Simulation summary

Within r²SCAN+rVV10, a surface Cu atom (bonded to 8 Cu; level with the surface's top heavy atom; one of 16 alike) of uncovered (100) face of copper is found to have a minimum Cu–Cu bond length of 2.49 Å and a Cu-Cu bond length (max) of 2.52 Å.